{"formula": "monoclinic BiLaO3", "sg": "#14", "xc": "r²SCAN", "quadrupole coupling size (Bi) [MHz]": 476, "highest NQR line (Bi) [MHz]": 79.0}
{"formula": "orthorhombic GaZnCo", "sg": "#47", "xc": "r²SCAN", "quadrupole coupling size (Zn) [MHz]": 31.8, "highest NQR line (Zn) [MHz]": 9.00, "field gradient Vzz (Ga) [×10²¹ V/m²]": 15.5, "field gradient's asymmetry (Ga)": 0.70, "quadrupole coupling size (Ga) [MHz]": 63.9, "highest NQR line (Ga) [MHz]": 34.5}
{"formula": "tetragonal Al2GaZnLa", "sg": "#119", "xc": "r²SCAN", "quadrupole coupling size (Zn) [MHz]": 14.8, "highest NQR line (Zn) [MHz]": 4.45, "field gradient Vzz (Ga) [×10²¹ V/m²]": -5.93, "field gradient's asymmetry (Ga)": 0.00, "quadrupole coupling size (Ga) [MHz]": 24.5, "highest NQR line (Ga) [MHz]": 12.3}
{"formula": "Cs2NaInP2", "sg": "Ibam", "xc": "r2SCAN+rVV10", "quadrupole coupling size (Na) [MHz]": 2.68, "highest NQR line (Na) [MHz]": 1.35, "field gradient Vzz (In) [×10²¹ V/m²]": -0.74, "field gradient's asymmetry (In)": 0.77, "quadrupole coupling size (In) [MHz]": 13.9, "highest NQR line (In) [MHz]": 2.19}
{"formula": "rhombohedral Pd9LaBa2", "sg": "#166", "xc": "r²SCAN", "quadrupole coupling size (La) [MHz]": 72.5, "highest NQR line (La) [MHz]": 15.5}
{"formula": "trigonal BiY3Sb2", "sg": "#164", "xc": "r2SCAN+rVV10", "quadrupole coupling size (Sb) [MHz]": 3.43, "highest NQR line (Sb) [MHz]": 1.03}
{"formula": "orthorhombic AlVGe", "sg": "#43", "xc": "r²SCAN", "quadrupole coupling size (Al) [MHz]": 8.03, "highest NQR line (Al) [MHz]": 2.40, "field gradient Vzz (Ge) [×10²¹ V/m²]": -7.71, "field gradient's asymmetry (Ge)": 0.03, "quadrupole coupling size (Ge) [MHz]": 36.5, "highest NQR line (Ge) [MHz]": 6.09}
{"formula": "monoclinic NiMgBi2O6", "sg": "#14", "xc": "r2SCAN+U", "quadrupole coupling size (Mg) [MHz]": 3.75, "highest NQR line (Mg) [MHz]": 1.06, "field gradient Vzz (Ni) [×10²¹ V/m²]": 1.63, "field gradient's asymmetry (Ni)": 0.31, "quadrupole coupling size (Ni) [MHz]": 6.40, "highest NQR line (Ni) [MHz]": 3.25}
{"formula": "trigonal Cu2LaBaAs2", "sg": "#164", "xc": "r²SCAN", "quadrupole coupling size (La) [MHz]": 3.23, "highest NQR line (La) [MHz]": 0.693, "field gradient Vzz (Cu) [×10²¹ V/m²]": 6.79, "field gradient's asymmetry (Cu)": 0.00, "quadrupole coupling size (Cu) [MHz]": 36.1, "highest NQR line (Cu) [MHz]": 18.1}
{"formula": "monoclinic C11H10ClNO3", "sg": "#4", "xc": "r2SCAN+rVV10", "quadrupole coupling size (Cl) [MHz]": 68.2, "highest NQR line (Cl) [MHz]": 34.2}
{"formula": "BaCuScTe3", "sg": "Cmcm", "xc": "r2SCAN+rVV10", "quadrupole coupling size (Cu) [MHz]": 1.75, "highest NQR line (Cu) [MHz]": 0.987, "field gradient Vzz (Sc) [×10²¹ V/m²]": -0.66, "field gradient's asymmetry (Sc)": 0.88, "quadrupole coupling size (Sc) [MHz]": 3.51, "highest NQR line (Sc) [MHz]": 0.691}
{"formula": "orthorhombic ZnBaSe2", "sg": "#62", "xc": "r2SCAN+rVV10", "quadrupole coupling size (Zn) [MHz]": 16.2, "highest NQR line (Zn) [MHz]": 4.86}
{"formula": "monoclinic Al2ZnAu8", "sg": "#12", "xc": "r²SCAN", "quadrupole coupling size (Al) [MHz]": 5.35, "highest NQR line (Al) [MHz]": 1.60}
{"formula": "RbBeTiSe3", "sg": "P21/m", "xc": "r2SCAN+rVV10", "quadrupole coupling size (Be) [MHz]": 0.188, "highest NQR line (Be) [MHz]": 0.095, "field gradient Vzz (Ti) [×10²¹ V/m²]": -1.93, "field gradient's asymmetry (Ti)": 0.20, "quadrupole coupling size (Ti) [MHz]": 11.5, "highest NQR line (Ti) [MHz]": 2.46}
{"formula": "tetragonal Fe6Ge2N", "sg": "#123", "xc": "r²SCAN", "quadrupole coupling size (N) [MHz]": 0.128, "highest NQR line (N) [MHz]": 0.096}
{"formula": "triclinic C11H18INO", "sg": "#2", "xc": "r2SCAN+rVV10", "quadrupole coupling size (N) [MHz]": 0.929, "highest NQR line (N) [MHz]": 0.746, "field gradient Vzz (I) [×10²¹ V/m²]": -7.87, "field gradient's asymmetry (I)": 1, "quadrupole coupling size (I) [MHz]": 131, "highest NQR line (I) [MHz]": 34.6}